Calculated properties

With a mean-field microkinetic model on rev-vdW-DF2 (worse than guessing on published processes), we obtain for thermal atomic layer deposition of Mo on Mo(111) from MoO₂I₂ and N₂H₄, with MoO₂I₂ dosed first (doses: 10 Pa for 2 s then 100 Pa for 10 s, with 5 s purges) (remark: this model missed its lab check; a real surface may go on oxidising; saturation is unsure, as dense layers rebuild the surface; no growth of Mo, with solid MoO2 favoured; that may be false, as this functional puts deposition too far uphill; the precursor alone deposits more if its residues can form a compound) a net Mo growth per cycle (300 °C) of 0.0069 atoms/nm² and a net Mo growth per cycle (400 °C) of 0.13 atoms/nm².
With a mean-field microkinetic model on rev-vdW-DF2 (worse than guessing on published processes), we obtain for thermal ALD MoSi₂ grown on Si-terminated (101̄1) hexagonal MoSi₂ with MoO₂Cl₂, SiHCl₃ and H₂ dosed in that order (doses: 10 Pa for 2 s then 100 Pa for 10 s then 100 Pa for 10 s, with 5 s purges) (remark: this model missed its lab check; some by-products' volatility is assumed; saturation is unsure, as dense layers rebuild the surface; etching, with solid SiO2 favoured; that may be false, as this functional puts deposition too far uphill; the cycles swing, perhaps falsely, and their mean is taken; etching may be this functional's error) a net Mo growth per cycle (400 °C) of -0.20 atoms/nm² and a net Si growth per cycle (400 °C) of -0.40 atoms/nm².
With a mean-field microkinetic model on optB88-vdW//rev-vdW-DF2 (worse than guessing on published processes), we obtain for thermal ALD of Mo5Si3 on Si-terminated Mo5Si3(110) from MoCl4, then SiH3N(CH3)2 (doses: 10 Pa for 2 s then 100 Pa for 10 s, with 5 s purges) (remark: this model missed its lab check; some by-products' volatility is assumed; saturation is unsure, as dense layers rebuild the surface; self-limited growth, off the film's composition, with solid C favoured; the outcome rests on a by-product's vapour pressure, which is very unsure) a net Mo growth per cycle (400 °C) of 5.6 atoms/nm² and a net Si growth per cycle (400 °C) of 11 atoms/nm².